{"formula": "bare (0001)-oriented ruthenium surface", "case": "F atom (in F3S; bonded to S; F-S 1.69 Å) of reacted SF4 (split into F3S (on Ru) and F (on Ru)), adsorption density 0.99 nm⁻²", "xc": "RPBE ΔSCF on r²SCAN+rVV10 geometries", "remark": "not checked against measurements; other products may be lower", "core-level F 1s binding-energy shift (relative to F bonded to S in gaseous SF4, a mean over 4 such atoms, after adding the adsorbate-free surface's work function) [eV]": -5.17}
{"formula": "bare, unpassivated (-111) surface of the monoclinic polymorph of HfO₂", "case": "F atom (bonded to C; one of 3 alike) of intact adsorbed CF3COOH, adsorption density 0.76 nm⁻²", "xc": "r²SCAN ΔSCF on r²SCAN+rVV10 geometries", "remark": "not checked against measurements; at best metastable, as a reacted form is lower; a bond of the surface opens", "core-level F 1s binding-energy shift (relative to F bonded to C in gaseous CF3COOH) [eV]": -1.70, "initial-state part of the F 1s shift (relative to F bonded to C in gaseous CF3COOH) [eV]": -0.62, "final-state (screening) part of the F 1s shift (relative to F bonded to C in gaseous CF3COOH) [eV]": -1.08}
{"formula": "amorphous Al₂O₃ surface with OH at an areal density of 7.2 nm⁻²", "case": "F atom (in F5W; bonded to W; accepting 2 H bonds from O; one of 4 alike) of the adsorbed product of the step O-H* + WF6 → O-WF5* + HF, adsorption density 0.90 nm⁻²", "xc": "HSE06 ΔSCF on r²SCAN+rVV10 geometries", "remark": "not checked against measurements; one small patch, and a learned potential made the glass; the surface is metastable, as it has a lower form; the product may have lower forms", "core-level F 1s binding-energy shift (relative to F bonded to W in gaseous WF6) [eV]": -2.47}
{"formula": "OH/H-terminated GaAs(110) (one OH on each top-layer Ga, one H on each top-layer As)", "case": "F atom (in F5W; bonded to W; F-W 1.87 Å) of the adsorbed product of the step O-H* + WF6 → O-WF5* + HF, adsorption density 0.74 nm⁻²", "xc": "PBEsol ΔSCF on r²SCAN+rVV10 geometries", "remark": "not checked against measurements; the surface is metastable, as it has a lower form; the product may have lower forms; less sure, as electrons probably drifted into a level that the hole pulls down", "core-level F 1s binding-energy shift (relative to F bonded to W in gaseous WF6) [eV]": -3.66}
{"formula": "hydroxylated monoclinic ZrO2(-111), with 4.5 bridging OH per nm²", "case": "F atom (bonded to Si; accepting an H bond from O) of intact adsorbed SiF4, coverage 0.75 per nm²", "xc": "PBEsol ΔSCF on r²SCAN+rVV10 geometries", "remark": "not checked against measurements; a bond of the surface opens", "core-level F 1s binding-energy shift (relative to F bonded to Si in gaseous SiF4) [eV]": -4.47}
{"formula": "surface-hydroxylated bixbyite-structured In₂O₃(111) bearing 3.4 bridge-bonded OH per nm²", "case": "F atom (in F5Mo; bonded to Mo, and to In of the surface) of reacted MoF6 (split into F5MoO (with O from the slab, on In) and F (on In)), adsorption density 0.56 nm⁻²", "xc": "r²SCAN ΔSCF on r²SCAN+rVV10 geometries", "remark": "not checked against measurements; other products may be lower", "core-level F 1s binding-energy shift (relative to F bonded to Mo in gaseous MoF6) [eV]": -3.88, "initial-state part of the F 1s shift (relative to F bonded to Mo in gaseous MoF6) [eV]": -3.01, "final-state (screening) part of the F 1s shift (relative to F bonded to Mo in gaseous MoF6) [eV]": -0.87}
{"formula": "bare Mo(110)", "case": "F atom (bonded to C; F-C 1.34 Å; one of 3 alike) of intact adsorbed hexafluoroacetylacetone (enol), coverage 0.89 per nm²", "xc": "PBEsol ΔSCF on r²SCAN+rVV10 geometries", "remark": "not checked against measurements", "core-level F 1s binding-energy shift (relative to F bonded to C in gaseous Hhfac, F-C 1.35 Å, after adding the adsorbate-free surface's work function) [eV]": -2.03}
{"formula": "bare (111)-oriented platinum surface", "case": "F atom (bonded to Pt of the surface; F-surface Pt 1.95 Å) of reacted ClF3 (split into ClF (on Pt) and 2 × F (on Pt)), adsorption density 0.94 nm⁻²", "xc": "PBEsol ΔSCF on r²SCAN+rVV10 geometries", "remark": "not checked against measurements; other products may be lower", "core-level F 1s binding-energy shift (relative to F bonded to Cl in gaseous ClF3, a mean over 3 such atoms, after adding the adsorbate-free surface's work function) [eV]": -5.82}